Simulation summary

At the r²SCAN+D3(BJ)-ATM level, AlCl3 (aluminum trichloride) (C2/m, monoclinic) shows a mean electron effective mass of 1.01 m_e. According to GLLB-SC, AuAlCl4 (C2/m, monoclinic) (at 3 gigapascals) has a mean electron effective mass of 0.53 m_e. At the PW91 level, wurtzite ZnTe (P63mc) shows a mean electron effective mass of 0.08 m_e. Experimentally, ZnTe (phase not stated) has an electron mass of 0.124 m_e (1.5 K, polaron mass). According to DFT (LDA), Pb2MgSeTe2 (P-3m1, trigonal) has a mean electron effective mass of 0.23 m_e. At the DFT-PBE level, ferroelectric sodium nitrite ([010] axis strained uniaxially by +0.8%) shows a mean electron effective mass of 3.34 m_e. At the DFT-PBEsol level, Y2GaVO7 (Cm) (-2.25% uniaxial strain along [010], other dimensions held) (remark: doubtful) shows a mean electron effective mass of 3.59 m_e. According to vdW-DF-cx, Sr4AlSbO8 (C2/m) has a mean electron effective mass of 0.47 m_e. According to GLLB-SC, InGaAl4P6 (C222, orthorhombic) ([010] axis strained uniaxially by -1.5%) has a mean electron effective mass of 0.37 m_e.